Pca2_1 HfO2 (111) slab in vacuum (5 cation layers), polar direction c, strained -1.5% along both in-plane directions, compensating ions added per 44 Å² cell: 1 OH⁻ on the positive side, 1 H⁺ on the negative side / r2SCAN+rVV10 (remark: not checked against measurements) / xx component of the bulk stress tensor at equal strain (x along the 7.00 Å in-plane cell vector, positive for tension) -6.48 GPa / transverse in-plane stress in an equally strained bulk crystal (⊥ to the cell's 7.00 Å side, tension taken as positive) -7.35 GPa / magnitude of σ_xy in the identically strained bulk (x along the 7.00 Å cell edge, y in-plane) 0.57 GPa / surface stress along the 7.00 Å cell edge (tensile positive) 5.77 N/m / surface stress σ_s perpendicular to the 7.00 Å cell vector (negative if compressive) 3.09 N/m / magnitude of the surface shear stress along the 7.00 Å cell edge 0.08 N/m